{"compound": "amorphous InGaZnO4 of low density (5.24 g/cm³)", "system": "In atom (neighbours O at 2.02, 2.06, 2.14, 2.18 and 2.31 Å; nearest metal Ga at 3.02 Å; 4.73 Å from the defect) at an O vacancy (charge +1; the missing O was bonded to 2 Ga and 1 Zn; nearest metals Ga at 1.8 Å, Zn at 2.1 Å, Ga at 2.7 Å, Zn at 3.1 Å and Zn at 3.6 Å)", "method": "HSE06 on r²SCAN geometries", "remark": "not checked against measurements; a learned potential made the glass; this method's Ga and In couplings were 30 to 70% too small in two measured radicals; the isotropic part lacks core polarization; this form is never the stable one in HSE06", "A_iso(¹¹⁵In) [MHz]": 39.8, "principal hyperfine parameter Aii of ¹¹⁵In (smallest in magnitude) [MHz]": 37.8, "principal hyperfine parameter Aii of ¹¹⁵In (second largest in magnitude) [MHz]": 38.4, "strongest principal hyperfine coupling to the indium-115 nucleus [MHz]": 43.3}